Calculated properties

Calculations on the etch reaction LaF3(s) + 2 HCl(g) → LaFCl2(g) + 2 HF(g) of solid LaF3 in P-3c1 with rev-vdW-DF2//r2SCAN+rVV10 (remark: only r2SCAN+rVV10 has a lab check's verdict) yield an energy change of the overall reaction per etched atom of 4.12 eV. Calculations on initially bare monoclinic HfO2(-111), after adsorbing 1.5 HCl per nm² (1.31 nm² cell) with r2SCAN+rVV10 yield a vacuum level offset between the modified and unmodified surfaces (modified minus unmodified), referenced to the bulk-like region of the slab of 0.08 eV.